A (0 0 1) slab of RuV3 [Cmcm, no. 63] (d_slab = 4.2 Å) was studied in WC, where its work function φ equals 4.26 eV.

Within PBEsol, the (010) surface of CoCu3 [C2/m] (7.4 Å film) is found to have a work function φ of 4.47 eV.

A (1 0 0) slab of Co2CaSi2 [I4/mmm, no. 139] (d_slab = 9.6 Å) was studied in HSE06, where its work function φ equals 4.04 eV.

A (0 0 1) slab of Ni6PdFe2 [C2/m, no. 12] (d_slab = 14.3 Å) was studied in HSE06, where its work function φ equals 4.11 eV.

Within HSE06, the (001) surface of Fe2Pd5 [C2/c] (7.0 Å film) is found to have a work function φ of 4.60 eV.

A (1 0 0) slab of In2ZnLaMg [I-4m2, no. 119] (d_slab = 6.7 Å) was studied in PBEsol, where its work function φ equals 3.68 eV.

Within optPBE-vdW, a (11-20) slab of VTaN [P3m1, no. 156] (d_slab = 7.5 Å) is found to have a work function φ of 3.95 eV.

A (1 0 0) slab of GaIr2Ti [I4/mmm, no. 139] (d_slab = 4.1 Å) was studied in r2SCAN+SOC, where its work function φ equals 4.23 eV.